Computed values

Calculations on potassium diffusing by the vacancy mechanism in Ta (Im-3m) (on the Ta sublattice, in a pair with one Ta vacancy) with optB86b-vdW on r2SCAN geometries (remark: not checked against measurements; may not be converged with the cell's size) yield an impurity–vacancy binding energy (positive if attractive) of 1.64 eV.

Calculations on Nb_Si in zinc-blende Si0.5Ge0.5 (F-43m) (an ordered alloy, charge 0, spin 1/2, about D2d symmetry, nucleus: Nb with 4 Ge at 2.54 Å, part of the defect and with the most spin) with DD-PBE0 on HSE06 geometries (remark: not checked against measurements) yield a ⁹³Nb quadrupole coupling constant e²Qq/h of -47.1 MHz.

Calculations on a single F adatom on Ru(10-10) with transition-state theory on RPBE with PBEsol's prefactor (remark: the same calculation in r2SCAN+rVV10 missed its lab check on barriers; the program warned about an electronic state; the slab's magnetism may be an artefact; only a scale, as the barrier is under 3 kT) yield a k_hop per path along the easiest direction (T = 25 °C) of 9.9e+11 s⁻¹, a k_hop per path along the easiest direction (T = 100 °C) of 1.4e+12 s⁻¹, a k_hop per path along the easiest direction (T = 250 °C) of 2.1e+12 s⁻¹ and a k_hop per path along the easiest direction (T = 400 °C) of 2.7e+12 s⁻¹.

Calculations on the recoil ejection of SiF from the surface of OH/H-terminated Si(100)-(2×1) (one of each per dimer, all OH on the same side of the row) after replacement of 0.8 OH per nm² by F (8.701 eV of recoil energy imparted along the outward normal to the entire SiF moiety, attached via 3 Si–Si bonds with its Si lying 2.11 Å beneath the topmost atom, 1.18 nm² simulation cell, 0 K, single run) with r2SCAN molecular dynamics yield a net potential-energy increase ΔEp after 101.8 fs of 6.80 eV and a net potential-energy increase ΔEp after 128.8 fs of 7.02 eV.

Calculations on the reaction NH3(g) → NH2* + H* (dissociative adsorption; NH2 goes to the In atom and H to the N atom) at two bonded surface atoms (bare In and bare N) on bare GaN(10-10) (1.32 nm² slab cell) with RPBE//r2SCAN+rVV10 (remark: r2SCAN+rVV10 missed its lab check on barriers) yield an activation barrier relative to the adsorbed state of 0.80 eV, a transition-state energy relative to the separated reactants of -0.31 eV and an activation energy of the reverse reaction of 1.22 eV.

Calculations on S trapped at a vacancy of Ta in TaN (P-6m2) (S neighboring 2 N, incl. Ta vacancy formation, μ_S from S2(g), μ_Ta from pure Ta) with r2SCAN+rVV10 on rescaled r2SCAN geometries (remark: not checked against measurements) yield an energy of solution ΔE_sol (ZPE not included) of 5.74 eV and a heat of solution with the ZPE correction calculated in r2SCAN of 5.77 eV.

With PBE0-D3(BJ)/SMD//B3LYP-D4, we obtain for the aqueous reaction Si(CH3)(OH)2-OH + H2O (Si–O cleavage, low-k organosilicate cluster model) (in pure water, 3 extra waters treated explicitly, associative pathway other than the most favorable one found) (remark: this method missed its lab check) a Gibbs energy of activation at 25 °C taken as the largest increase from the reactants or any preceding minimum of 110.4 kJ mol⁻¹.

With DFT-r2SCAN, we obtain for Ru_i in rhombohedral LaAlO3 (R-3c) (remark: the spin is unsure; a lower state may be missing) a no. of unpaired e⁻ (charge 0) of 0.0, a m_loc(Ru), q = +6, PAW-sphere projection of 0.77 μ_B, a m_loc(Ru), q = +5, PAW-sphere projection of 0.56 μ_B, a m_loc(Ru), q = +3, PAW-sphere projection of 1.98 μ_B, a m_loc(Ru), q = +2, PAW-sphere projection of 1.49 μ_B and a m_loc(Ru), q = +1, PAW-sphere projection of 0.84 μ_B.

With transition-state theory with Eckart tunneling on PBE0-D3(BJ)//ωB97X-D3(BJ), we obtain for the gas-phase oxidative addition of PH3 to PtCl2(CO) to form PtH(PH2)Cl2(CO) (remark: the same calculation in ωB97M-V missed its lab check on rates; in ωB97M-V at 300 °C it's limited by collisions, so only an upper bound; overstated, as the saddle lies below the reactants; may be far slower at low pressure; the pair may be trapped as a complex) a log₁₀ of the second-order rate constant (cm³ molecule⁻¹ s⁻¹) in the infinite-pressure limit at 100 °C of -9.4, a log₁₀ of the second-order rate constant (cm³ molecule⁻¹ s⁻¹) in the infinite-pressure limit at 200 °C of -9.3, a log₁₀ of the second-order rate constant (cm³ molecule⁻¹ s⁻¹) in the infinite-pressure limit at 300 °C of -9.3 and a log₁₀ of the second-order rate constant (cm³ molecule⁻¹ s⁻¹) in the infinite-pressure limit at 400 °C of -9.3.

With G0W0@ωB97X-D3(BJ)//ωB97X-D3(BJ), we obtain for gaseous Fe(O2CH) (name: (formato)iron) (remark: not checked against measurements; a ground state's spin is unsure) a vertical ionization energy from occupied level 1 (counted from the HOMO, degenerate levels as one) of 7.7 eV, a vertical ionization energy from occupied level 2 (counted from the HOMO, degenerate levels as one) of 10.0 eV, a vertical ionization energy from occupied level 3 (counted from the HOMO, degenerate levels as one) of 11.3 eV, a vertical ionization energy from occupied level 4 (counted from the HOMO, degenerate levels as one) of 11.7 eV, a vertical ionization energy from occupied level 5 (counted from the HOMO, degenerate levels as one) of 11.7 eV and a vertical ionization energy from occupied level 6 (counted from the HOMO, degenerate levels as one) of 12.6 eV.

Calculations on an N atom (bonded to 2 C and Zr, and to Cu of the surface; one of 2 alike) of intact adsorbed Zr(NMe2)4 on adsorbate-free Cu(111) (adsorbed at a surface density of 0.67 × 10¹⁴ per cm²) with r2SCAN ΔSCF on r2SCAN+rVV10 geometries (remark: not checked against measurements) yield a N 1s XPS chemical shift vs. N bonded to 2 C and Zr in gas-phase Zr[N(CH3)2]4 (adsorbate-free surface work function added) of 0.21 eV, an initial-state part of the N 1s shift (relative to N bonded to 2 C and Zr in gaseous Zr(NMe2)4, after adding the adsorbate-free surface's work function) of 2.38 eV and a final-state (screening) part of the N 1s shift (relative to N bonded to 2 C and Zr in gaseous Zr(NMe2)4, after adding the adsorbate-free surface's work function) of -2.17 eV.

With PBEsol ΔSCF on r2SCAN+rVV10 geometries, we obtain for a Si atom (in Cl5Si2; bonded to 3 Cl and Si) of the adsorbed product of the step O-H* + Si2Cl6 → O-Si(SiCl3)Cl2* + HCl (SiCl3 = trichlorosilyl) on rutile SnO2(110) bearing terminal and bridging OH at 4.7 and 4.7 nm⁻² respectively (adsorbed at a surface density of 0.78 × 10¹⁴ per cm²) (remark: not checked against measurements; the product may have lower forms) a Si 2p3/2 binding energy shift relative to Si bonded to 3 Cl and Si in gas-phase Si2Cl6 of -1.31 eV.

Calculations on an added O atom (bonded to 3 Si at 1.78 to 1.85 Å; 1.5 Å into the 4H-SiC from the interface at the Si face (0001) of 4H-SiC) at a regular C-C bond with added O (charge +2; 0.9 Å into the 4H-SiC from the interface at the Si face (0001) of 4H-SiC) in a stack of SiO2 on the polar faces of 4H-SiC (model 4) with PBEsol ΔSCF on HSE06 geometries (remark: atoms' shifts narrowly missed their lab check; one small model of the interface; atoms move off their sites; the passivant doesn't stay bonded at the defect; a bond of the stack has broken; the named bond stays whole, and another breaks; includes this model's interface dipole) yield an O 1s BE shift (reference: mean peak position inside the amorphous SiO2, defect absent) of 1.39 eV, an initial-state component of the O 1s binding-energy shift, referenced to the average peak position inside the pristine a-SiO2 of 2.73 eV and a final-state contribution to the O 1s core-level shift relative to the mean line inside defect-free amorphous SiO2 of -1.34 eV.

With PBEsol on HSE06 geometries, we obtain for Pd_Al in wurtzite AlN (P6_3mc) (charge +1, spin 1, about C3v symmetry, nucleus: N with 3 Al at 1.88 to 1.91 Å and 1 Pd at 2.04 Å, 2.04 Å from the atom with the most spin, mean of 3 alike) a ¹⁴N isotropic hyperfine coupling constant of 6.87 MHz, a ¹⁴N dipolar HFCC A_dip (A∥ = A_iso + 2A_dip) of 5.44 MHz, an e²Qq/h (¹⁴N) of 2.85 MHz and a ∫(ρ↑ − ρ↓) dV over the atom's Voronoi cell of 0.303 electrons.

With DFT-r2SCAN, we obtain for an additional zinc atom in an amorphous SiBCN matrix containing 8% hydrogen (charge state 0, averaged over cells) (remark: the glass is a bond-switching model; the guest binds to a flaw of the glass in some cells) a Q_Bader(Zn) at the initial minimum of the migration path of 1.15 e, a total magnetic moment in the initial state of migration of 0.0 μ_B, a dNN(Zn) in the initial state of migration of 1.93 Å and a glass strain energy at the initial minimum of the migration path of 2.20 eV.

Calculations on the gas-phase conversion of BCl2OH to BCl(OH)2 via protonolysis by H2O with release of HCl with ωB97X-D3(BJ) yield a ΔS‡(298 K, 1 bar) relative to separated reactants on the singlet surface of -151.7 J/(mol K) and a ΔE_ZPE (singlet TS minus separated reactants) of 0.1 kJ mol⁻¹.